Calculated properties

compound  space group  case  theory  remark  result
Na4MgSi2Se6  C2  -1% uniaxial strain along [100]  PET-OMat-S (machine-learned potential)  -  energy difference ΔE with respect to the unstrained lattice 0.395 meV atom⁻¹; uniaxial stress (tension positive) -0.525 GPa
Cu₃AgMo₂Ni₂  P4mm, tetragonal  -  DFT (PBEsol)  -  density of states N(E) averaged over approximately EF ± 0.2 eV 0.718 states/eV per atom
Sr2AuIn  Amm2  -  DFT (PBEsol)  -  incompressibility 33 GPa
Ga₂Ru₃Mo₃  R3m, rhombohedral  biaxially strained by +3% in the (0001) plane  optB88-vdW  -  density of states N(E) averaged over approximately EF ± 0.2 eV 0.445 states/eV per atom
ordered Hf₀.₆Ti₀.₄SSe  Cm, monoclinic  biaxially strained by -3% in the (010) plane  HISS  -  calculated VBM–CBM gap 0.8 eV
Cu₃Mg₂SbO₆  R3̄c, rhombohedral  ε_biax = -2.4% in the (101̄0) plane, all other strains zero  N12-SX  -  calculated VBM–CBM gap 2.8 eV
CdTiO3  Pnma  -0.8% uniaxial strain along [001]  GW (G0W0 from PBE)  -  threshold energy for strong absorption (10 per micrometer) 4.038 eV; reflectance R at λ = 589 nm 17.58 %; RI at 589 nm 2.444; k at 589 nm 0.000; RI at 193 nm 1.791; k at 193 nm 1.103
NiAg₈  I4/mmm, tetragonal  biaxially strained by -1.5% in the (001) plane  DFT (PBEsol)  -  density of states N(E) averaged over approximately EF ± 0.2 eV 0.327 states/eV per atom; energy difference ΔE with respect to the unstrained lattice 1.789 meV atom⁻¹; mean in-plane stress (negative in compression) -1.196 GPa
HgCd₅S₄Se₂  P3m1, trigonal  -  HSE06 hybrid DFT  -  enthalpy of formation -0.7 eV/atom
AlNi₄  I4/m, tetragonal  -  PET-OMat-S (machine-learned potential)  -  Voigt–Reuss–Hill shear modulus 79.40 GPa; E_Hill 208.7 GPa; stiffness matrix element C11 272.4 GPa; stiffness matrix element C12 133.6 GPa; stiffness matrix element C13 154.9 GPa; stiffness matrix element C33 251.1 GPa
SnSc₂N  P6₃/mmc, hexagonal  -  vdW-DF3-opt2  -  density of states N(E) averaged over approximately EF ± 0.2 eV 0.322 states/eV per atom
Cd2Hg2ZnSe3S2  Cm  -1% biaxial strain in the (100) plane  evGW0@r2SCAN  -  calculated min. direct gap 0.858 eV
MoPd3Ni  C2/c  -  PET-OMat-S (machine-learned potential)  -  enthalpy of formation -0.1 eV/atom
CaSbNO₂  I4/mcm, tetragonal  -  GAM  -  enthalpy of formation -1.0 eV/atom
Ti2Co3Ni2Al3  P4mm  +4.5% uniaxial strain along [100], other dimensions held  DFT (PBEsol)  -  magnetization M 0.0 μ_B/atom
B₅PAs₃Sb  R3m, rhombohedral  biaxially strained by +2% in the (101̄0) plane  HSE06 hybrid DFT  -  calculated min. direct gap 2.158 eV; energy difference ΔE with respect to the unstrained lattice 12.04 meV atom⁻¹; mean in-plane stress (negative in compression) 6.705 GPa
Zn₂NiCo₁₁Ru₂  I4/mmm, tetragonal  biaxially strained by +2% in the (001) plane  DFT (PBEsol)  -  calculated VBM–CBM gap 0.0 eV
Mn₂B₃  Cmcm, orthorhombic  magnetic ordering: ferromagnetic  HSE06 hybrid DFT  doubtful: it includes the strain energy of another functional's geometry  enthalpy of formation 0.0 eV/atom
PdFe₂Ti₃  P4/mmm, tetragonal  -  TPSS  doubtful: it includes the strain energy of another functional's geometry  enthalpy of formation -0.5 eV/atom
C₄H₉NO₂Se  P1̄, triclinic  pressure: 1.5 GPa  B3LYP+SOC  -  calculated VBM–CBM gap 5.3 eV
Sc2Sb2Se3Te3  Pm  at 1 GPa  rev-vdW-DF2  -  V/N 27 Å3/atom
Hg₅ZnS₂Te₄  P3m1, trigonal  -  vdW-DF3-opt1  -  calculated VBM–CBM gap 0.0 eV
In₃Ru  P4₂/mnm, tetragonal  -  r2SCAN meta-GGA  -  electron effective mass 0.75 m0
IrCo₃TaNb  R3m, rhombohedral  -  HSE06 hybrid DFT  doubtful  enthalpy of formation -0.3 eV/atom